Calculated properties

non-crystalline In–Ga–Zn oxide with [In]:[Ga]:[Zn] = 1:4:1, Ga atom (bonded to 5 O; 3.85 Å from the defect) at an O vacancy holding two H (charge 0; as two H on metals; the missing O was bonded to 3 Ga and 1 Zn; nearest metals Ga at 1.7 Å, Ga at 2.0 Å, Ga at 2.4 Å, Zn at 2.7 Å and Ga at 3.5 Å) by HSE06 on r²SCAN geometries (remark: such values missed their lab check; a learned potential made the glass) -> quadrupole coupling C_Q of ⁷¹Ga 12.1 MHz
gaseous BClBr, name: bromochloroboron by binary-encounter-Bethe (BEB) theory on Hartree-Fock orbitals with an ωB97M-V threshold (remark: this method missed its lab check) -> peak total electron-impact ionization cross section 8.72 Å²
2×1-reconstructed H-terminated diamond (001), neutral Sn atom on C's site, in-plane supercell area 1.01 nm² by rev-vdW-DF2//r²SCAN+rVV10 (remark: r2SCAN+rVV10 missed its lab check; includes a rearrangement of the surface) -> segregation energy from the ninth atomic layer to the top atomic layer (negative if favourable) -9.61 eV, segregation energy from the ninth atomic layer to the second atomic layer (negative if favourable) -6.48 eV, segregation energy from the ninth atomic layer to the third atomic layer (between the dimer rows) (negative if favourable) -3.70 eV, segregation energy from the ninth atomic layer to the third atomic layer (under a dimer row) (negative if favourable) -0.66 eV, segregation energy from the ninth atomic layer to the fourth atomic layer (between the dimer rows) (negative if favourable) -2.22 eV, segregation energy from the ninth atomic layer to the fourth atomic layer (under a dimer row) (negative if favourable) 1.27 eV
a single W adatom on Cu(100) with a quarter monolayer of O by RPBE (remark: the same calculation in r2SCAN+rVV10 missed its lab check on metal adatoms; the adatom is metastable, as it's lower once it enters or rearranges the surface; the added element's arrangement is assumed) -> adsorption energy from the free atom (negative if bound) -2.353 eV
wurtzite CdSe, space group P6₃mc (No. 186), doped with I at 2.78% of the Se sites (4.9×10^20 cm^-3), without spin-orbit coupling, r2SCAN+rVV10 cell size and shape kept as before doping, periodically spaced neutral dopants by TASK on r²SCAN geometries (remark: the same calculation in HSE06 missed its lab check) -> calculated change in the band gap (undoped host with as many electrons in jellium) -0.040 eV, rise of the absorption edge (undoped host with as many electrons in jellium) 1.070 eV, optical effective mass (undoped host with as many electrons in jellium) 0.339 m_e, unscreened plasma energy (undoped host with as many electrons in jellium) 1.41 eV
Si-doped GaSb (F-43m, 2.7×10²⁰ cm⁻³, 1.56% of Ga sites substituted), without spin-orbit coupling, r2SCAN+rVV10 cell size and shape kept as before doping, periodically spaced neutral dopants by DFT (r2SCAN) (remark: not checked against measurements) -> shift on doping of the lowest level into which the conduction band edge splits -0.091 eV, spectral weight of the lowest level into which the conduction band edge splits 77 %, shift on doping of the second-lowest level into which the conduction band edge splits 0.100 eV, spectral weight of the second-lowest level into which the conduction band edge splits 20 %
hydroxylated rutile SnO2(110) with 4.7 terminal and 4.7 bridging OH groups per nm², reaction O-ZnMe* + H2O → O-Zn(OH)* + CH4 (co-reactant's ligand exchange; following O-H* + ZnMe2 → O-ZnMe* + CH4; the grafted Zn is bonded to one O and one OH of the surface), in-plane supercell area 1.29 nm² by transition-state theory on HSE06-D3(BJ)//r²SCAN+rVV10 (remark: r2SCAN+rVV10 missed its lab check on barriers; sensitive to the slab's thickness) -> log10 of the rate constant of crossing the barrier in s⁻¹ (from the adsorbed state, 300 °C) 3.1, log10 of the rate constant of crossing the barrier in s⁻¹ (from the adsorbed state, 400 °C) 4.5
AlH(CH3) adsorbed on Al/Ni-terminated NiAl(110) precovered with 3.0 Me-amd per nm², 1.64 nm² cell, Me-amd: N,N'-dimethylacetamidinate by rev-vdW-DF2 -> shortest bond from adsorbate Al to surface Ni 2.37 Å, shortest bond from adsorbate Al to surface Al 2.72 Å, shortest bond from adsorbate H to surface Ni 1.58 Å, Al-C bond length within the adsorbate 2.00 Å, C-H bond length within the adsorbate 1.10 Å, Al-H bond length within the adsorbate 1.83 Å